Computed values

Formula; Case; Functional; Remark; Core-level Ir 4f7/2 binding energy (from the Fermi level, calibrated to one measured line) [eV]; Core-level Ir 4f7/2 binding-energy shift (relative to the substrate's own line) [eV]
bare Ir(111); "surface Ir atom (bonded to H and 9 Ir, and to C of the adsorbate; 0.1 Å above the adsorbate-free surface's top heavy atom) beside reacted dicobalt hexacarbonyl tert-butylacetylene (split into C10H9Co2O4 (on Ir), 2 × CO (on Ir) and H (on Ir)), coverage 0.63 per nm²"; RPBE ΔSCF on r2SCAN+rVV10 geometries; "its lab check passed, but had no case like this; other products may be lower"; 60.56; -0.25